DFT results

BaCu4Sb2 (space group R-3m) / HSE06 / calculated band-gap energy: 0.00 eV
HoCuIn (space group P-62m) / r²SCAN / absorptive part of the interband relative permittivity at 0.5 eV: 24 / absorptive part of the interband relative permittivity at 0.75 eV: 44 / absorptive part of the interband relative permittivity at 1 eV: 35 / absorptive part of the interband relative permittivity at 1.25 eV: 30 / absorptive part of the interband relative permittivity at 1.5 eV: 30 / absorptive part of the interband relative permittivity at 2 eV: 16
SrRhGe (space group P4/nmm) / r2SCAN+rVV10 / reflectance dip wavelength: 470 nm / minimum reflectance of the dip: 31 %
Li3CeSc2Te6 (space group C2/m) / r2SCAN+rVV10 / electric field gradient Vzz at Sc: -0.37 ×10²¹ V/m² / scandium electric field gradient (EFG) asymmetry parameter: 0.28 / absolute value of the nuclear quadrupole coupling constant of scandium: 1.99 MHz / maximum scandium nuclear quadrupole resonance (NQR) frequency: 0.423 MHz
NbMoSe4 (space group P-6m2) / r2SCAN+rVV10 / Nb 4d orbital occupancy per atom: 4.1 / centroid of the occupied Nb 4d PDOS (EF = 0): -2.91 eV / Mo 4d orbital occupancy per atom: 5.2 / centroid of the occupied Mo 4d PDOS (EF = 0): -2.87 eV / Se 4p orbital occupancy per atom: 4.2 / centroid of the occupied Se 4p PDOS (EF = 0): -3.20 eV
C32H28N10O4S2 (space group P-1) / r2SCAN+rVV10 / electron density-of-states effective mass: 2.6 m₀ / Nc at room temperature: 1e+20 cm^-3 / energy of the next conduction band above the lowest one: 0.59 eV / hole DOS effective mass: 20 m₀ / valence band effective density of states Nv at room temperature: 2.2e+21 cm^-3 / energy separation ΔE to the next valence band: 0.00 eV
BP3N6 (space group P21/c) / r²SCAN / energy separation ΔE to the next valence band: 0.00 eV
La4Mg5Co2 (space group P2/m) / r²SCAN / ⟨V_Bader⟩(La): 27.6 Å^3 / ⟨V_Bader⟩(Mg): 26.9 Å^3 / ⟨V_Bader⟩(Co): 25.9 Å^3
MgSbF5 (space group P21/c) / r2SCAN shifted to the HSE06 gap / direct optical absorption onset E_onset at 1 μm⁻¹: 6.20 eV / calculated absorption onset relative to the band gap: 0.60 eV / direct optical absorption onset E_onset at 10 μm⁻¹: 6.46 eV / α_direct at λ = 589 nm: 0.00 per μm / ideal solar cell efficiency for a 0.5 μm thick absorber with direct absorption only: 0.0 %
Ca4AlTi3Si4O19F (space group P-1) / r2SCAN shifted to the HSE06 gap / direct optical absorption onset E_onset at 1 μm⁻¹: 4.85 eV / calculated absorption onset relative to the band gap: 0.08 eV / direct optical absorption onset E_onset at 10 μm⁻¹: 5.03 eV / α_direct at λ = 589 nm: 0.00 per μm / ideal solar cell efficiency for a 0.5 μm thick absorber with direct absorption only: 0.0 %
Sc2Ir5InSi2 (space group P4/mbm) / r²SCAN / resistivity × MFP, worst axis: 105 ×10⁻¹⁶ Ω m²
Nb2C (space group Pbcn) / r²SCAN / bulk modulus B: 248 GPa